First-principles data

Q: What does r²SCAN give for (La, V) co-doped monoclinic ZrO₂ (P21/c) with 9.38% La and 9.38% V on the cation sites (stress-free, one quasi-random Zr26La3V3O64 cell) (remark: not checked against measurements)?
A: The shortest lattice parameter of the pseudocubic cell is 5.176 angstrom, the intermediate pseudocubic lattice parameter is 5.213 angstrom and the largest of the three pseudocubic cell lengths is 5.430 angstrom.

Q: What does rev-vdW-DF2 on r²SCAN+rVV10 geometries give for one Ar atom in vitreous GeO₂ (at one cell's bottleneck, in a ring of 11 Ge and 11 O atoms, centred 1.79 Å from the nearest atom of the undisturbed glass, closest contact Ar to O 2.65 Å) (remark: not checked against measurements; a learned potential made the glass)?
A: The activation energy of permeability (peak of the lowest-barrier path across the glass, gas-phase reference) is 1.76 eV and the migration barrier from the lowest-energy site to the highest saddle point on the most favorable path through the glass is 1.91 eV.

Q: What does HSE give for the V_O + 2H defect close to the Si₄O₅N₂/Si(001) interface (4.7 Å into the amorphous Si4O5N2 from interface 1) (remark: one site in one model; its depth differs with its charge; not checked against measurements)?
A: The binding energy of 2 H relative to free atoms (positive = bound), in charge state 0 before and after is 7.20 eV, the binding energy relative to 2 free H atoms (positive if bound), Fermi level at mid-gap of Si is 7.20 eV and the binding energy relative to 2 free H atoms (positive if bound), Fermi level at the CBM of Si is 7.20 eV.

Task: estimate the r²SCAN+rVV10//rev-vdW-DF2 result for the reaction SiHCl3* → SiHCl2* + Cl* on Si-terminated C54-TiSi2(111) precovered with 8.8 Si per nm² (1.36 nm² cell) (remark: the same calculation in rev-vdW-DF2 missed its lab check on clean surfaces' barriers; it binds differently on the clean surface).
Answer: transition-state energy relative to that on the clean surface, both referenced to the gas phase 0.18 eV

Q: What does r²SCAN give for gallium solute at the Σ5 (310)[001] coincidence-site-lattice symmetric tilt boundary in bcc molybdenum (substituting on the most open Mo site, one solute atom per 0.78 nm²) (remark: this method missed its lab check)?
A: The solute segregation energy, referenced to a substitutional site in bulk Mo (negative values favour segregation) is -0.17 eV.

Task: estimate the ωB97X-D3(BJ) result for the gas-phase ligand exchange TaBr5 + Al(N(CH3)2)3 → Ta(N(CH3)2)Br4 + Al(N(CH3)2)2Br.
Answer: first reactant's reacting Ta–Br bond length 2.46 angstrom, first-reactant Mayer bond order for the Ta–Br bond that undergoes reaction 1.15, Hirshfeld charge of Ta in the first reactant 0.48 e, bond distance d(Al–N) (reactant 2, reacting bond) 1.78 angstrom, Mayer bond order in reactant 2 of the Al–N bond involved in the reaction 1.11 and Hirshfeld charge on Al in the second reactant 0.58 e

Q: What does harmonic transition-state theory on r²SCAN+rVV10//rev-vdW-DF2 give for Rh(CH₂CHCH₂)₃* → Rh(CH₂CHCH₂)₂(CH₂CHCH)* + H* on Rh(211) precovered with 2.2 CH₂CHCH₂/nm² (1.78 nm² cell) (remark: the same calculation in rev-vdW-DF2 missed its lab check on clean surfaces' barriers; the slab's lower magnetic state isn't used; may be too fast, as any rise to the separated fragments isn't counted)?
A: The log10 kf(200 °C) in s⁻¹ is 10.2, the log10 kf(300 °C) in s⁻¹ is 10.7, the log10 kf(400 °C) in s⁻¹ is 11.1 and the log10 γ (reaction probability per gas-phase collision with the surface, no blocking by the layer, 300 °C) is 0.0.

Task: estimate the DD-r²SCAN result for Re_Ga in zinc-blende gallium arsenide (in its lowest form at each charge).
Answer: elastic dipole P at charge 0, with Pij = P δij (positive for expansion of the host) -0.3 eV

Task: estimate the PBE0-D3(BJ)//ωB97X-D3(BJ) result for the product complex of the gas-phase ligand exchange Pt(acac)2 + BCl3 → Pt(acac)Cl + BCl2OC(CH3)(CHC(CH3)(O)) (singlet; acac: acetylacetonate) (remark: not checked against measurements).
Answer: enthalpy minus the summed enthalpies of the isolated reactants, all at 298 K -137.0 kJ/mol

Q: What does r²SCAN give for O trapped at a vacancy of Si in TaSi2 [P6222] (O next to 1 Si) (remark: rough, from a coarse k-mesh)?
A: The defect relaxation volume is 0.7 Å³.

Q: What does r²SCAN+rVV10 give for a shorted capacitor of polar (Pca21) Hf0.5Zr0.5O2 (001) between Ti-ended TiN(111) electrodes (8 cation planes thick, ordered alloy, rock-salt TiN strained to fit the film, abrupt single-domain model, polarization counted from cubic fluorite, with Pt in place of the metal of the electrode's first plane at its top interface, polarized toward the top interface) (remark: the same calculation in HSE06 missed its lab check; an electrode reconstructed)?
A: The electron Schottky barrier height with polarization pointing away from the interface is 1.13 eV, the electron barrier height for polarization directed toward the interface is 2.84 eV, the hole barrier height for polarization directed away from the interface is 3.52 eV and the hole barrier height for polarization directed toward the interface is 1.82 eV.

Task: estimate the r²SCAN on r²SCAN+rVV10 geometries result for a surface Ti atom (bonded to 5 N, and to I of the adsorbate; 0.1 Å below the adsorbate-free surface's top heavy atom) beside intact adsorbed HI on clean (100) surface of TiN (coverage 0.86 per nm²) (remark: at best metastable, as a reacted form is lower).
Answer: Bader charge on Ti in the ground state 1.80 e and final-state partial charge on Ti from Bader analysis, including the charge of the core hole 1.43 e

Q: What does rev-vdW-DF2 give for the reaction Cu(P(CH3)3)(acac)* → Cu(P(CH3)3)* + acac* on Al-terminated θ-CuAl2(001) precovered with 2.7 CH3CH(CH2)CH3 per nm² (1.83 nm² cell, acac: acetylacetonate) (remark: this method missed its lab check on clean surfaces' barriers; the surface itself rearranges; a bond is so stretched that an adsorbate may be little more than its pieces; the layer rearranges into a higher form than its reference, and a lower one may exist; an adsorbed state may be short-lived; it may split as it lands; the search may have missed a lower arrangement of the layer; no saddle, as the path falls straight to the products)?
A: The energy of the highest point on the proposed path relative to the adsorbed reactant is 0.00 eV.

Q: What does LAK on r²SCAN geometries give for AlSb (space group F-43m) doped with 5.4×10²⁰ cm⁻³ Te occupying 3.12% of the Sb sublattice (periodic array of neutral dopants, at the undoped r2SCAN+rVV10 lattice, no spin-orbit coupling) (remark: the same calculation in HSE06 missed its lab check)?
A: The computed energy gap change of the dopant-free host with an equal number of excess electrons in a homogeneous neutralizing background is -0.001 eV.

Task: estimate the r²SCAN result for an O atom (bonded to 3 Ga at 1.81 to 1.89 Å) in amorphous-phase Ga₂O₃ (defect-free, quenched sample 6) (remark: such values missed their lab check; a learned potential made the glass).
Answer: C_Q(¹⁷O) 5.75 MHz and electric-field-gradient (EFG) asymmetry η 0.11

Task: estimate the RPBE//rev-vdW-DF2 result for the decomposition of adsorbed HfBr₃ to adsorbed HfBr₂ and adsorbed Br on silicon-terminated HfSi(210) (indexed with b < c < a) (remark: this method puts whole depositions too far uphill).
Answer: reaction energy relative to isolated adsorbed species, without coadsorbate interactions 0.38 eV

Q: What does r²SCAN-D4/SMD//B3LYP-D4 give for HF₂⁻-induced rupture of the Si–Si bond in the model silicon cluster Si(OH)₃-Si(OH)₃ in water (3 further explicit waters, etchant at 1 mol/L, associative path) (remark: this method missed its lab check)?
A: The Gibbs energy ΔG of the post-reactive complex relative to the reactants at infinite separation (25 °C) is -151.2 kJ/mol.

Q: What does r²SCAN+rVV10 give for a gain peak (mostly the scissor of BH2 bonded to Si) in the infrared difference spectrum (after less before, reacting groups only, field normal to the surface, 20 cm-1 line width) of the step BH3(g) → BH2* + H* (at the two atoms of one dimer (bare Si and bare Si)) on clean 2×1-reconstructed Si₀.₂₅Ge₀.₇₅(001) surface (2.5 nm² cell) (remark: not checked against measurements; the product may have lower forms)?
A: The IR band strength gained per cell, quoted for a single line with the same peak height is 12 km/mol.

Task: estimate the PBEsol on r²SCAN geometries result for In on Os's site in Os [P63/mmc] (remark: not checked against measurements).
Answer: dissolution energy of In, referenced to bulk In 2.15 eV

Q: What does binary-encounter-Bethe (BEB) theory on Hartree-Fock orbitals with an ωB97M-V threshold give for gaseous Cu(acac)(thf) (name: (acetylacetonato)(tetrahydrofuran)copper) (remark: not checked against measurements; its ionization threshold is unsure)?
A: The σ_ion (total, electron impact, 50 eV) is 24.9 Å², the σ_ion (total, electron impact, 70 eV) is 27.5 Å², the σ_ion (total, electron impact, 100 eV) is 27.9 Å², the σ_ion (total, electron impact, 200 eV) is 23.8 Å², the σ_ion (total, electron impact, 500 eV) is 15.0 Å² and the σ_ion (total, electron impact, 1000 eV) is 9.38 Å².

Task: estimate the r²SCAN+rVV10//rev-vdW-DF2 result for the reaction Ni(CH2CHCH2)(Cp)* + H* → Ni(CH2CHCH2)* + CpH* on Ni/Si-terminated NiSi(111) precovered with 2.6 H per nm² (1.16 nm² cell) (remark: the same calculation in rev-vdW-DF2 missed its lab check on clean surfaces' barriers; the layer rearranges into a higher form than its reference, and a lower one may exist; the clean surface's value is doubtful; the clean surface was searched harder than the layer; DFT didn't follow the whole path; it binds differently on the clean surface).
Answer: transition-state energy relative to that on the clean surface, both referenced to the gas phase 0.41 eV

Task: estimate the LDA result for vacancy-compensated Zr-doped zinc-blende ZnO (Zr on 4.17% and vacancies on 4.17% of cation sites) (stress-free, one quasi-random Zn44Zr2O48 cell) (remark: not checked against measurements).
Answer: energy relative to the wurtzite phase -2.9 meV per formula unit

Task: estimate the RPBE result for cadmium telluride [F4̄3m, cubic] (in shear on (110) along [1-10], other stresses relaxed).
Answer: τ_true at shear strain γ = 21% 1.51 GPa, τ_true at shear strain γ = 24.5% 1.70 GPa, τ_true at shear strain γ = 28% 1.88 GPa, τ_true at shear strain γ = 31.5% 2.03 GPa, τ_true at shear strain γ = 35% 2.19 GPa and τ_true at shear strain γ = 38.5% 2.36 GPa

Task: estimate the PBEsol on HSE06 geometries result for the C_O-Zr_Hf complex in hafnium oxide [Pca2₁, orthorhombic] (charge -1, spin 1/2, on the O site with 4 Hf at a mean 2.18 Å, about C1 symmetry, nucleus: Zr with 6 O at 2.05 to 2.29 Å and 1 C at 2.19 Å, part of the defect, 2.19 Å from the atom with the most spin) (remark: this charge is never the stable one; the electron may be partly the host's own).
Answer: quadrupolar coupling constant of ⁹¹Zr -20.4 MHz and atomic spin population (Voronoi partitioning) 0.071 electrons

Task: estimate the ωB97M(2) with measured sublimation enthalpies result for the reaction Ru(C6H6)(chd)(g) + 17/2 CH3OH(g) → Ru(s) + 17/2 CO(g) + 12 CH4(g) (chd: 1,3-cyclohexadiene) (remark: the same calculation in ωB97M-V missed its lab check).
Answer: ΔHr at 298 K -3.70 eV

Task: estimate the r²SCAN on HSE06 geometries result for the Li_Al-Zn_Al complex in w-aluminum nitride (charge -1, spin 1, about Cs symmetry, nucleus: N with 2 Al at 1.86 Å, 1 Zn at 1.98 Å and 1 Li at 2.15 Å, 3.49 Å from the atom with the most spin) (remark: in a test radical the isotropic part was over 25% off the all-electron value).
Answer: isotropic part of the nitrogen-14 hyperfine tensor 20.7 MHz and ¹⁴N anisotropic hyperfine constant b (A∥ = a + 2b) 15.8 MHz

Q: What does PBEsol on r²SCAN geometries give for dissolved Cu in iridium monosilicide [Pnma, orthorhombic] (rich limits set by the pure elements or spontaneous vacancies, ignoring other compounds) (remark: the same calculation in r2SCAN missed its lab check; this route is in doubt)?
A: The equilibrium activation energy for diffusion by the Ir vacancy mechanism, relative to its most stable site (Ir-rich limit) is 4.90 eV and the equilibrium activation energy for diffusion by the Ir vacancy mechanism, relative to its most stable site (Si-rich limit) is 3.44 eV.

Task: estimate the r²SCAN on HSE06 geometries result for Y_La in hexagonal lanthanum oxide (charge -1, spin 1/2, about Cs symmetry, nucleus: La with 7 O at 2.31 to 2.76 Å, 3.95 Å from the atom with the most spin, mean of 2 alike) (remark: the defect's images may have set the spin's place).
Answer: atomic spin population (Voronoi partitioning) 0.008 electrons

Q: What does G0W0@ωB97X-D3(BJ)//ωB97X-D3(BJ) give for gaseous Fe(CO)2(NO) (name: dicarbonyl(nitrosyl)iron) (remark: not checked against measurements; spin-contaminated)?
A: The EB of occupied level 13 (numbered from the HOMO, degenerate levels grouped) is 16.0 eV, the EB of occupied level 14 (numbered from the HOMO, degenerate levels grouped) is 16.4 eV, the EB of occupied level 15 (numbered from the HOMO, degenerate levels grouped) is 16.5 eV, the EB of occupied level 16 (numbered from the HOMO, degenerate levels grouped) is 16.9 eV, the EB of occupied level 17 (numbered from the HOMO, degenerate levels grouped) is 19.5 eV and the EB of occupied level 18 (numbered from the HOMO, degenerate levels grouped) is 20.4 eV.

Q: What does rev-vdW-DF2 give for the reaction Ir(CH₂CHCH₂)(CO)₃(g) + 3 O₂(g) → Ir(s) + 3 CO₂(g) + 3 CO(g) + 5/2 H₂(g) (remark: this method missed its lab check, putting depositions too far uphill)?
A: The ΔE_elec of reaction is -10.05 eV, the reaction free energy ΔG(T = 200 °C, pi = 1 bar for each gas) is -13.18 eV, the reaction free energy ΔG(T = 300 °C, pi = 1 bar for each gas) is -13.73 eV and the reaction free energy ΔG(T = 400 °C, pi = 1 bar for each gas) is -14.28 eV.

Q: What does r²SCAN give for an In atom (bonded to 6 O; to 5 O without the defect; 2.91 Å from the defect) at interstitial H (charge -1; as a hydroxyl; nearest metals Zn at 2.4 Å, Zn at 2.7 Å, In at 2.7 Å, In at 2.9 Å and In at 2.9 Å) in amorphous In-Ga-Zn oxide (In:Ga:Zn = 3:1:1) (remark: such values missed their lab check, which had only other elements; a learned potential made the glass; metals trap two of the electrons, and in HSE06 such forms are almost never as stable as charge +1; includes a lasting rearrangement of the glass; the sign means little, as η is near 1)?
A: The nuclear quadrupole interaction constant C_Q(¹¹⁵In) is -214 MHz and the electric-field-gradient (EFG) asymmetry η is 0.92.

Q: What does r²SCAN give for the 13 non-hydroxyl O atoms (those within 4 Å of the defect) at interstitial H (charge -1; as a hydroxyl; nearest metals Zn at 2.5 Å, Zn at 2.6 Å, Ga at 2.7 Å, In at 2.9 Å and Zn at 3.0 Å) in amorphous In-Ga-Zn oxide (In:Ga:Zn = 1:1:2) (remark: not checked against measurements; a learned potential made the glass; metals trap two of the electrons, and in HSE06 such forms are almost never as stable as charge +1; includes a lasting rearrangement of the glass; without the cell's charged background, about 0.2 eV higher per unit of positive charge)?
A: The average defect-induced change in the initial-state O 1s binding energy of the same atoms is 0.08 eV.